Crystal; Symmetry; experiment; Functional; Formation energy from the elements [eV/atom]
ZrRuFeSn; F-43m; -; r2SCAN+rVV10; -0.3
CdHgZn5Te7; R3m; -; r²SCAN; -0.5
ZnB2O4 (zinc metaborate); C2/c, monoclinic; -; r²SCAN; -2.3
GaP (gallium phosphide); P-6m2, hexagonal; GaP (cubic, F-43m): formation enthalpy -102 kJ/mol, or -0.529 eV/atom; r²SCAN; 0.1